Calculated properties

PET-OMat-S (machine-learned potential) gives monoclinic MgAgInSeS2 in Cm a polycrystalline transverse sound velocity of 1.895 km s⁻¹ and an elastic-constant Debye temperature T_D of 215.1 K. DFT-PBEsol gives B2NP in Pmn21 a polycrystalline transverse sound velocity of 7.950 km s⁻¹ and an elastic-constant Debye temperature T_D of 1272 K. DFT-PBEsol gives NbCo3NiAg in R3m a polycrystalline transverse sound velocity of 3.229 km s⁻¹ and an elastic-constant Debye temperature T_D of 466.0 K. DFT-PBEsol predicts that monoclinic CsAuSe2S in C2/c has a polycrystalline transverse sound velocity of 1.006 km s⁻¹ and an elastic-constant Debye temperature T_D of 108.4 K. HSE03+SOC predicts that CuBSTe in I212121 has a polycrystalline transverse sound velocity of 2.837 km s⁻¹ and an elastic-constant Debye temperature T_D of 360.4 K. PET-MAD-S 1.6 (machine-learned potential) predicts that Al5PSb4 in Imm2 has a polycrystalline transverse sound velocity of 2.797 km s⁻¹ and an elastic-constant Debye temperature T_D of 306.8 K. PET-OMat-S (machine-learned potential) predicts that rhombohedral HfFeNi4 in R3m has a polycrystalline transverse sound velocity of 2.740 km s⁻¹ and an elastic-constant Debye temperature T_D of 392.1 K. DFT (r2SCAN) gives monoclinic KNa2Au3C6 in C2/m a polycrystalline transverse sound velocity of 2.070 km s⁻¹ and an elastic-constant Debye temperature T_D of 252.8 K. PET-OMat-S (machine-learned potential) predicts that orthorhombic VMoSi2Ge2 in Aem2 has a polycrystalline transverse sound velocity of 4.284 km s⁻¹ and an elastic-constant Debye temperature T_D of 581.5 K. PET-OMat-S (machine-learned potential) predicts that trigonal Ni7PtSn8 in P-3m1 has a polycrystalline transverse sound velocity of 1.989 km s⁻¹ and an elastic-constant Debye temperature T_D of 254.7 K. DFT (r2SCAN) predicts that monoclinic Cs5KH4F2 in C2/m has a polycrystalline transverse sound velocity of 1.528 km s⁻¹ and an elastic-constant Debye temperature T_D of 164.6 K. MACE-MPA-0 (machine-learned potential) gives trigonal Be3ZnCd2Se3Te3 in P31m a polycrystalline transverse sound velocity of 2.264 km s⁻¹ and an elastic-constant Debye temperature T_D of 256.6 K. PET-MAD-S 1.6 (machine-learned potential) gives triclinic LiLuSeS in P1 a polycrystalline transverse sound velocity of 2.360 km s⁻¹ and an elastic-constant Debye temperature T_D of 283.5 K. SevenNet-l3i5 (machine-learned potential) predicts that cubic V12AlSn3 in Fm-3 has a polycrystalline transverse sound velocity of 2.308 km s⁻¹ and an elastic-constant Debye temperature T_D of 315.2 K. DFT-PBEsol predicts that tetragonal Ti3Mo2Co in P4/mmm has a polycrystalline transverse sound velocity of 2.268 km s⁻¹ and an elastic-constant Debye temperature T_D of 313.9 K. MACE-MPA-0 (machine-learned potential) predicts that monoclinic Sc2Nb2Fe2Si3Ge in Cm has a polycrystalline transverse sound velocity of 3.515 km s⁻¹ and an elastic-constant Debye temperature T_D of 468.7 K. DFT (r2SCAN) gives orthorhombic BaSrPbF6 in Imm2 a polycrystalline transverse sound velocity of 2.186 km s⁻¹ and an elastic-constant Debye temperature T_D of 279.9 K. DFT-PBEsol gives trigonal Al5InSb6 in P31m a polycrystalline transverse sound velocity of 2.441 km s⁻¹ and an elastic-constant Debye temperature T_D of 260.2 K. DFT-PBEsol gives hexagonal Nb2Mn3Al in P6_3/mmc a polycrystalline transverse sound velocity of 2.780 km s⁻¹ and an elastic-constant Debye temperature T_D of 393.7 K. DFT (r2SCAN) gives monoclinic Ta3NbN4O4 in C2 a polycrystalline transverse sound velocity of 3.001 km s⁻¹ and an elastic-constant Debye temperature T_D of 425.6 K. EAM (force field) gives monoclinic CuAg5Al9 in C2 (remark: doubtful: it relaxed to a cell whose proportions differ from the given one's by over 8%) a polycrystalline transverse sound velocity of 2.397 km s⁻¹ and an elastic-constant Debye temperature T_D of 316.4 K. MACE-MPA-0 (machine-learned potential) predicts that triclinic ZnHgGe2P2As2 in P1 has a polycrystalline transverse sound velocity of 2.116 km s⁻¹ and an elastic-constant Debye temperature T_D of 248.1 K. SevenNet-0 (machine-learned potential) predicts that cubic V12As3P in Fm-3 has a polycrystalline transverse sound velocity of 2.323 km s⁻¹ and an elastic-constant Debye temperature T_D of 330.4 K. PET-OMat-S (machine-learned potential) predicts that Ta8VCr3Fe4 in P4/mmm has a polycrystalline transverse sound velocity of 2.454 km s⁻¹ and an elastic-constant Debye temperature T_D of 335.3 K. MACE-MPA-0 (machine-learned potential) predicts that YLuSc2Ta4O16 in C2 has a polycrystalline transverse sound velocity of 2.787 km s⁻¹ and an elastic-constant Debye temperature T_D of 408.3 K. PET-OMat-S (machine-learned potential) predicts that triclinic Fe4As4Te3Se in P1 has a polycrystalline transverse sound velocity of 3.215 km s⁻¹ and an elastic-constant Debye temperature T_D of 407.5 K. DFT-PBEsol gives monoclinic MgSiPAs in Cc a polycrystalline transverse sound velocity of 3.124 km s⁻¹ and an elastic-constant Debye temperature T_D of 371.7 K. DFT-PBEsol gives orthorhombic Cs2PdSe2 in Pbam a polycrystalline transverse sound velocity of 1.432 km s⁻¹ and an elastic-constant Debye temperature T_D of 151.5 K. MACE-MPA-0 (machine-learned potential) predicts that orthorhombic MoPd7Rh in Fmm2 has a polycrystalline transverse sound velocity of 2.487 km s⁻¹ and an elastic-constant Debye temperature T_D of 334.7 K. hybrid DFT (HSE06) gives rhombohedral Ta3V3RhNi in R3 a polycrystalline transverse sound velocity of 2.923 km s⁻¹ and an elastic-constant Debye temperature T_D of 396.7 K. PET-OMat-S (machine-learned potential) predicts that monoclinic Mg2Cd2Zn2Se5S in C2 has a polycrystalline transverse sound velocity of 2.091 km s⁻¹ and an elastic-constant Debye temperature T_D of 235.3 K. EAM (force field) predicts that Fe12CoNiPt2 in I4/mmm has a polycrystalline transverse sound velocity of 2.777 km s⁻¹ and an elastic-constant Debye temperature T_D of 410.1 K.